r2SCAN gives SrHfGe2O7 (C2, monoclinic) an elastic constant C44 of 70.8 GPa, an elastic constant C55 of 81.3 GPa, an elastic constant C66 of 49.9 GPa, an elastic constant C15 of -4.6 GPa, an elastic constant C25 of 41.6 GPa and an elastic constant C35 of 25.2 GPa.
r2SCAN gives Zr2TaCu6 (P6/mmm, hexagonal) an elastic constant C11 of 263 GPa, an elastic constant C12 of 117 GPa, an elastic constant C13 of 98.1 GPa, an elastic constant C33 of 227 GPa and an elastic constant C44 of 54.5 GPa.
r2SCAN gives Mo3Al2GeSi3 (C2, monoclinic) an elastic constant C11 of 378 GPa, an elastic constant C12 of 83.6 GPa, an elastic constant C13 of 98.4 GPa, an elastic constant C22 of 371 GPa, an elastic constant C23 of 100 GPa and an elastic constant C33 of 438 GPa.
r2SCAN gives Sr2Ag3In2 (Cmcm) an elastic constant C44 of 15.5 GPa, an elastic constant C55 of 31.4 GPa and an elastic constant C66 of 10.7 GPa.
r2SCAN+rVV10 predicts that C12H16NiO2S8 (P-1, triclinic) has an elastic constant C45 of -1.5 GPa, an elastic constant C46 of 4.5 GPa and an elastic constant C56 of -0.8 GPa.
r2SCAN predicts that TiTa4W (C2/m) has an elastic constant C11 of 325 GPa, an elastic constant C12 of 135 GPa, an elastic constant C13 of 138 GPa, an elastic constant C22 of 299 GPa, an elastic constant C23 of 166 GPa and an elastic constant C33 of 280 GPa.
r2SCAN predicts that Ca3Ti2O7 (Cmc21) has an elastic constant C44 of 83.7 GPa, an elastic constant C55 of 90.8 GPa and an elastic constant C66 of 92.2 GPa.
r2SCAN predicts that Zr5Al2C3 (R-3m) has an elastic constant C11 of 303 GPa, an elastic constant C12 of 70.9 GPa, an elastic constant C13 of 69.5 GPa, an elastic constant C33 of 254 GPa, an elastic constant C44 of 101 GPa and an elastic constant C14 of -0.3 GPa.
r2SCAN predicts that Y3Pd7Ge4 (C2/m, monoclinic) has an elastic constant C11 of 181 GPa, an elastic constant C12 of 97.1 GPa, an elastic constant C13 of 96.6 GPa, an elastic constant C22 of 178 GPa, an elastic constant C23 of 108 GPa and an elastic constant C33 of 201 GPa.
r2SCAN+rVV10 gives C2H10GaN (C2/c, monoclinic) an elastic constant C11 of 15.8 GPa, an elastic constant C12 of 8.3 GPa, an elastic constant C13 of 3.1 GPa, an elastic constant C22 of 13.3 GPa, an elastic constant C23 of 3.7 GPa and an elastic constant C33 of 15.7 GPa.
r2SCAN predicts that Zr3Rh2PdIn2Al (Amm2) has an elastic constant C44 of 57.0 GPa, an elastic constant C55 of 74.7 GPa and an elastic constant C66 of 74.6 GPa.
r2SCAN gives Bi6MgO4(AsO4)4 (P-1, triclinic) an elastic constant C11 of 139 GPa, an elastic constant C12 of 18.7 GPa, an elastic constant C13 of 37.6 GPa, an elastic constant C22 of 120 GPa, an elastic constant C23 of 42.9 GPa and an elastic constant C33 of 78.6 GPa.
r2SCAN predicts that NbVPd6 (P4/mmm, tetragonal) has an elastic constant C11 of 318 GPa, an elastic constant C12 of 99.2 GPa, an elastic constant C13 of 152 GPa, an elastic constant C33 of 282 GPa, an elastic constant C44 of 115 GPa and an elastic constant C66 of 65.7 GPa.
r2SCAN predicts that La2TiPd3Ge4 (P-4m2) has an elastic constant C11 of 160 GPa, an elastic constant C12 of 78.9 GPa, an elastic constant C13 of 93.7 GPa, an elastic constant C33 of 152 GPa, an elastic constant C44 of 48.8 GPa and an elastic constant C66 of 36.9 GPa.
r2SCAN+U predicts that Co2Fe3Sb(PO4)6 (P1, triclinic) has an elastic constant C11 of 205 GPa, an elastic constant C12 of 106 GPa, an elastic constant C13 of 101 GPa, an elastic constant C22 of 223 GPa, an elastic constant C23 of 112 GPa and an elastic constant C33 of 233 GPa.
r2SCAN gives Sr2Pd2Cu (Immm, orthorhombic) an elastic constant C11 of 107 GPa, an elastic constant C12 of 57.4 GPa, an elastic constant C13 of 32.2 GPa, an elastic constant C22 of 94.9 GPa, an elastic constant C23 of 33.1 GPa and an elastic constant C33 of 96.6 GPa.